DFT results

hexagonal perovskite Ba$_5$Ta$_4$O$_{15}$ (ion: Cu, by: interstitial, directions: 1) was studied in r²SCAN (on a learned potential's structures, which DFT didn't relax again where its forces were small, with any size correction from that potential's own relaxations), where its diffusion barrier of interstitial copper along the most favourable path equals 1.72 eV.
Within r²SCAN (on a learned potential's structures, which DFT didn't relax again where its forces were small, with any size correction from that potential's own relaxations), Zn2PN3 in Cmc21 is found to have a diffusion barrier of interstitial copper along the most favourable path of 0.353 eV.
Within r²SCAN (on a learned potential's structures, which DFT didn't relax again where its forces were small, with any size correction from that potential's own relaxations), Zn$_2$GaV$_3$O$_{11}$ in P$\bar{1}$ is found to have a diffusion barrier of interstitial copper along the most favourable path of 0.265 eV.
Within r²SCAN (on a learned potential's structures, which DFT didn't relax again where its forces were small, with any size correction from that potential's own relaxations), gamma-Ca2SiO4 in Pnma is found to have a diffusion barrier of interstitial copper along the most favourable path of 0.315 eV.
Within r²SCAN (on a learned potential's structures, which DFT didn't relax again where its forces were small, with any size correction from that potential's own relaxations), Ti$_3$GeO$_8$ in P2/m (ion: Cu, by: interstitial, directions: 1) is found to have a diffusion barrier of interstitial copper along the most favourable path of 0.134 eV.
NaTbGeO$_4$ in Pnma was studied in r²SCAN (on a learned potential's structures, which DFT didn't relax again where its forces were small, with any size correction from that potential's own relaxations) (remark: here with no correction for the supercell's size), where its diffusion barrier of interstitial copper along the most favourable path equals 0.939 eV.
Within r²SCAN (on a learned potential's structures, which DFT didn't relax again where its forces were small, with any size correction from that potential's own relaxations), Mg$_2$ZnO$_3$ in Immm (ion: Cu, by: interstitial, directions: 1) is found to have a diffusion barrier of interstitial copper along the most favourable path of 1.09 eV.
Within r²SCAN (on a learned potential's structures, which DFT didn't relax again where its forces were small, with any size correction from that potential's own relaxations), corundum-type gallium sesquioxide (ion: Cu, by: interstitial, directions: 1) is found to have a diffusion barrier of interstitial copper along the most favourable path of 1.264 eV.
Within r²SCAN (on a learned potential's structures, which DFT didn't relax again where its forces were small, with any size correction from that potential's own relaxations), high-temperature barium metasilicate is found to have a diffusion barrier of interstitial copper along the most favourable path of 0.169 eV.
Within r²SCAN (on a learned potential's structures, which DFT didn't relax again where its forces were small, with any size correction from that potential's own relaxations), Ho$_2$MgO$_4$ in Fd$\bar{3}$m (ion: Cu, by: interstitial, directions: 1) is found to have a diffusion barrier of interstitial copper along the most favourable path of 0.42 eV.
Within r²SCAN (on a learned potential's structures, which DFT didn't relax again where its forces were small, with any size correction from that potential's own relaxations), Mg2AsN3 in Imm2 (ion: Cu, by: interstitial, directions: 1) (remark: here with no correction for the supercell's size) is found to have a diffusion barrier of interstitial copper along the most favourable path of 1.231 eV.
ScSiO$_3$ in P$\bar{3}$1m was studied in r²SCAN (on a learned potential's structures, which DFT didn't relax again where its forces were small, with any size correction from that potential's own relaxations), where its diffusion barrier of interstitial copper along the most favourable path equals 0.42 eV.
Within r²SCAN (on a learned potential's structures, which DFT didn't relax again where its forces were small, with any size correction from that potential's own relaxations), Ga$_2$GeO$_5$ in Cmcm is found to have a diffusion barrier of interstitial copper along the most favourable path of 0.915 eV.
Within r²SCAN (on a learned potential's structures, which DFT didn't relax again where its forces were small, with any size correction from that potential's own relaxations), bismuth metasilicate in Cmc2$_1$ (remark: here with no correction for the supercell's size) is found to have a diffusion barrier of interstitial copper along the most favourable path of 0.181 eV.
Ca4PtO6 in R-3c was studied in r²SCAN (on a learned potential's structures, which DFT didn't relax again where its forces were small, with any size correction from that potential's own relaxations), where its diffusion barrier of interstitial copper along the most favourable path equals 0.575 eV.
Within r²SCAN (on a learned potential's structures, which DFT didn't relax again where its forces were small, with any size correction from that potential's own relaxations), Hf3SnO8 in P-1 (ion: Cu, by: interstitial, directions: 1) is found to have a diffusion barrier of interstitial copper along the most favourable path of 1.571 eV.
Within r²SCAN (on a learned potential's structures, which DFT didn't relax again where its forces were small, with any size correction from that potential's own relaxations), Gd3YO6 in R-3 is found to have a diffusion barrier of interstitial copper along the most favourable path of 0.855 eV.
Within r²SCAN (on a learned potential's structures, which DFT didn't relax again where its forces were small, with any size correction from that potential's own relaxations), Sc$_3$Ga$_5$O$_{12}$ in Ia$\bar{3}$d is found to have a diffusion barrier of interstitial copper along the most favourable path of 0.605 eV.
ilmenite-type calcium metastannate was studied in r²SCAN (on a learned potential's structures, which DFT didn't relax again where its forces were small, with any size correction from that potential's own relaxations), where its diffusion barrier of interstitial copper along the most favourable path equals 1.736 eV.
Within r²SCAN (on a learned potential's structures, which DFT didn't relax again where its forces were small, with any size correction from that potential's own relaxations), SrAl2O4 in P21/c is found to have a diffusion barrier of interstitial copper along the most favourable path of 1.893 eV.
LiInSi$_2$O$_6$ pyroxene was studied in r²SCAN (on a learned potential's structures, which DFT didn't relax again where its forces were small, with any size correction from that potential's own relaxations), where its diffusion barrier of interstitial copper along the most favourable path equals 0.846 eV.
Within r²SCAN+U (on a learned potential's structures, which DFT didn't relax again where its forces were small, with any size correction from that potential's own relaxations), LaMnSbO$_6$ in P312 (ion: Cu, by: interstitial, directions: 1) is found to have a diffusion barrier of interstitial copper along the most favourable path of 0.55 eV.
LiCr(CO$_3$)$_2$ in R$\bar{3}$ was studied in r²SCAN+U (on a learned potential's structures, which DFT didn't relax again where its forces were small, with any size correction from that potential's own relaxations), where its diffusion barrier of interstitial copper along the most favourable path equals 0.707 eV.
Within r²SCAN (on a learned potential's structures, which DFT didn't relax again where its forces were small, with any size correction from that potential's own relaxations), Sr4Ru2O9 in P321 is found to have a diffusion barrier of interstitial copper along the most favourable path of 2.079 eV.
Ni2GeO4 in Fd-3m was studied in r²SCAN (on a learned potential's structures, which DFT didn't relax again where its forces were small, with any size correction from that potential's own relaxations), where its diffusion barrier of interstitial copper along the most favourable path equals 0.168 eV.
Ba2PbO3 in P-1 was studied in r²SCAN (on a learned potential's structures, which DFT didn't relax again where its forces were small, with any size correction from that potential's own relaxations), where its diffusion barrier of interstitial copper along the most favourable path equals 1.605 eV.
Within r²SCAN (on a learned potential's structures, which DFT didn't relax again where its forces were small, with any size correction from that potential's own relaxations), Ruddlesden-Popper Ba2SnO4 in I4/mmm (remark: here with no correction for the supercell's size) is found to have a diffusion barrier of interstitial copper along the most favourable path of 0.609 eV.
Within r²SCAN (on a learned potential's structures, which DFT didn't relax again where its forces were small, with any size correction from that potential's own relaxations), Lu$_3$AlO$_6$ in R$\bar{3}$ (remark: here with no correction for the supercell's size) is found to have a diffusion barrier of interstitial copper along the most favourable path of 1.503 eV.
La$_3$GdO$_6$ in Ia$\bar{3}$ (ion: Cu, by: interstitial, directions: 1) was studied in r²SCAN (on a learned potential's structures, which DFT didn't relax again where its forces were small, with any size correction from that potential's own relaxations), where its diffusion barrier of interstitial copper along the most favourable path equals 1.351 eV.
BaV$_2$N$_4$ in P$\bar{3}$1m was studied in r²SCAN (on a learned potential's structures, which DFT didn't relax again where its forces were small, with any size correction from that potential's own relaxations), where its diffusion barrier of interstitial copper along the most favourable path equals 0.618 eV.
AgVN$_2$ in I$\bar{4}$2d was studied in r²SCAN (on a learned potential's structures, which DFT didn't relax again where its forces were small, with any size correction from that potential's own relaxations), where its diffusion barrier of interstitial copper along the most favourable path equals 0.919 eV.
Within r²SCAN (on a learned potential's structures, which DFT didn't relax again where its forces were small, with any size correction from that potential's own relaxations), silicon dicarbodiimide in Pn$\bar{3}$m (remark: here with no correction for the supercell's size) is found to have a diffusion barrier of interstitial copper along the most favourable path of 0.603 eV.